Calculated properties

r2SCAN+SOC predicts that a Ti_Sb (q = 0) center in Hf3Ti7Ga3Sb3 (P-62m) (32-atom cell) has a mean density of states in a window of roughly ±0.4 eV centred on EF of 0.758 states/eV per atom. r2SCAN gives BaSr2CaMg4Co4Ga8 (I4/mmm) a mean density of states in a window of roughly ±0.4 eV centred on EF of 0.519 states/eV per atom and an excess enthalpy over a mechanical mixture of P4/mmm BaSrMg2Co2Ga4 and P4/mmm SrCaMg2Co2Ga4 of 1.980 meV/atom. WC predicts that a Ni_Cu center in theta-CuGa2 (1 in 8) has a mean density of states in a window of roughly ±0.4 eV centred on EF of 0.273 states/eV per atom. r2SCAN predicts that Co3GaAlIn2 (C2/m) has a mean density of states in a window of roughly ±0.4 eV centred on EF of 0.472 states/eV per atom, a degree of spin polarisation around EF of 5.74 %, a maximum site-projected spin moment of 0.569 μB and an excess enthalpy over a mechanical mixture of R-3m Co3GaAl3 and R-3m Co3GaIn3 of 46.92 meV/atom. HSE06 gives Pd3Au13 (Amm2) a mean density of states in a window of roughly ±0.4 eV centred on EF of 0.223 states/eV per atom. HSE06 gives NbNiGe (Pnma) a mean density of states in a window of roughly ±0.4 eV centred on EF of 0.397 states/eV per atom. r2SCAN gives Y3GeTe2 (P-3m1) a mean density of states in a window of roughly ±0.4 eV centred on EF of 0.322 states/eV per atom. HSE06 gives an As_Cu center in La2Cu2O5 (Pbam) (1 in 8) a mean density of states in a window of roughly ±0.4 eV centred on EF of 0.060 states/eV per atom. HSE06 gives a Co_Ni center in SrCuNiP2 (I-4m2) (1 in 5) a mean density of states in a window of roughly ±0.4 eV centred on EF of 0.248 states/eV per atom. r2SCAN+D3(BJ) gives Ca substituting for Ag (site 2 of 2) in 4H-Ag (P63/mmc) (1 in 36) (remark: doubtful) a mean density of states in a window of roughly ±0.4 eV centred on EF of 0.252 states/eV per atom. r2SCAN+SOC gives a V_Pd (q = 0) center (site 1 of 3) in Ba2SrPd9 (C2/m) (36-atom cell) a mean density of states in a window of roughly ±0.4 eV centred on EF of 0.664 states/eV per atom. optB88-vdW gives a Co_Cu center in LaScCu4 (Cmmm) (1 in 16) a mean density of states in a window of roughly ±0.4 eV centred on EF of 0.696 states/eV per atom. r2SCAN+SOC predicts that Bi substituting for Si (5-fold site) in CaCu4Si3 (P4/mmm) (1 in 12) has a mean density of states in a window of roughly ±0.4 eV centred on EF of 0.325 states/eV per atom. r2SCAN-L predicts that a La_Ba center in cubic BaMoO3 (1 in 8) has a mean density of states in a window of roughly ±0.4 eV centred on EF of 0.431 states/eV per atom. HSE06 gives Ba2Pd5B4 (C2/m) a mean density of states in a window of roughly ±0.4 eV centred on EF of 0.205 states/eV per atom. r2SCAN+SOC predicts that a V_Ag (q = 0) center in Ba2SrAg2 (P4/mbm) (30-atom cell) has a mean density of states in a window of roughly ±0.4 eV centred on EF of 0.798 states/eV per atom. r2SCAN gives Nb11ReAl4 (P1) (middle pair) a mean density of states in a window of roughly ±0.4 eV centred on EF of 1.042 states/eV per atom and an E_int of the pair (< 0 for attraction) of 0.001 eV. r2SCAN+SOC predicts that Y3Pd2Ga (P4/mmm) has a mean density of states in a window of roughly ±0.4 eV centred on EF of 0.557 states/eV per atom. HSE06 predicts that a Ca_La center (15-fold site) in La4Pd2Sn5 (C2/m) (1 in 12) has a mean density of states in a window of roughly ±0.4 eV centred on EF of 0.390 states/eV per atom. r2SCAN+rVV10 predicts that a Mo_W center in NbW3CN3 (P-6m2) (1 in 9) has a mean density of states in a window of roughly ±0.4 eV centred on EF of 0.337 states/eV per atom. r2SCAN gives Pd substituting for Nb in 1T-NbS2 (P-3m1) (1 in 9) a mean density of states in a window of roughly ±0.4 eV centred on EF of 0.504 states/eV per atom. HSE06 gives a Ga_i (q = 0) center in Ba2In5Ga3 (P-4m2) (30-atom cell) a mean density of states in a window of roughly ±0.4 eV centred on EF of 0.258 states/eV per atom. HSE06 gives a Fe_Ni center (12-fold site) in TiNi5Si (P4/mmm) (1 in 20) a mean density of states in a window of roughly ±0.4 eV centred on EF of 0.175 states/eV per atom. vdW-DF-C09 gives a V_Pd (q = 0) center in MgPd4Zn2Ga (P4/mmm) (32-atom cell) a mean density of states in a window of roughly ±0.4 eV centred on EF of 0.328 states/eV per atom. HSE06 gives an Y_La center in La2Rh4AgSb3 (P-4m2) (1 in 8) a mean density of states in a window of roughly ±0.4 eV centred on EF of 0.404 states/eV per atom. LDA gives La2PtAuZn4 (Amm2) a mean density of states in a window of roughly ±0.4 eV centred on EF of 0.584 states/eV per atom. PBEsol predicts that Ag5AuIn4Sb4 (P-1) (remark: doubtful: the cells may differ in a second way, such as a distortion that only some of them made, so their differences needn't come from the stated change) has a mean density of states in a window of roughly ±0.4 eV centred on EF of 0.345 states/eV per atom. r2SCAN+D3(BJ)-ATM gives a V_Te (q = 0) center in Pd4Ag3Te (I4/mmm) (32-atom cell) a mean density of states in a window of roughly ±0.4 eV centred on EF of 0.350 states/eV per atom. vdW-DF3-opt2 gives Cl substituting for Se in PtBi2Se (R-3m) (1 in 7) a mean density of states in a window of roughly ±0.4 eV centred on EF of 0.490 states/eV per atom. r2SCAN gives In substituting for Zn (9-fold site) in Pt2Zn3Ge2 (P63/mmc) (1 in 18) a mean density of states in a window of roughly ±0.4 eV centred on EF of 0.268 states/eV per atom. MS-PBEl predicts that Mg3La4Co2 (P2/m) has a mean density of states in a window of roughly ±0.4 eV centred on EF of 0.905 states/eV per atom. PBEsol gives a Mo_In center in Ni3In (P63/mmc) (1 in 6) a mean density of states in a window of roughly ±0.4 eV centred on EF of 1.123 states/eV per atom, a total spin magnetic moment of the cell of 0.000 μB and a maximum site-projected spin moment of 0.000 μB.